DFT results

Lu5Cr19C6 (Cmmm, #65) | PBE | net magnetic moment μ 0.05 μB per atom
KNaFeF4 (Amm2, #38), lattice parameters set to KNaMnF4 values | r2SCAN | net magnetic moment μ 0.00 μB per atom
InMnO3 (P63/mmc, #194) | HSE06 (remark: not the ground state) | net magnetic moment μ 0.80 μB per atom
MnFe2 (P-3m1, #164), +1.5% biaxial strain in (0001), no Poisson relaxation | PBE | net magnetic moment μ 1.71 μB per atom
Mg2MnNb2O8 (C2/c) | r2SCAN | net magnetic moment μ 0.00 μB per atom
stannite Cu2MnSnSe4 (I-42m), +5.4% shear strain between [001] and [100] | r2SCAN | net magnetic moment μ 0.61 μB per atom
Tl2MnVF7 (Imma, #74) | PBE+U | net magnetic moment μ 0.64 μB per atom
Pb2FeNbO6 (Pmm2, #25), (100)-layered antiferromagnetic order | LAK | net magnetic moment μ 0.00 μB per atom
K5TlV2O7 (Pc, #7) | PBE+U | net magnetic moment μ 0.13 μB per atom
CoNiCu2 (Cmmm) | LDA | net magnetic moment μ 0.50 μB per atom
Mn5NiO8 (R-3m) | PBE (remark: not the ground state; doubtful: the run may have ended in a false, metastable or unconverged electronic or spin state) | net magnetic moment μ 1.48 μB per atom
Cd3MnTe4 (Pmm2, #25), ε_biax = +4.5% in the (001) plane | B3LYP | net magnetic moment μ 0.00 μB per atom
VTe2, sheet | PBE | net magnetic moment μ 0.30 μB per atom
Zr3Mn8Al (Cm, #8) | PBE | net magnetic moment μ 0.00 μB per atom
Mn2P2O7 (P21/c) | PBE0 (remark: not the ground state) | net magnetic moment μ 0.91 μB per atom
Ta3FeS6 (P6322, #182) | PBEsol | net magnetic moment μ 0.06 μB per atom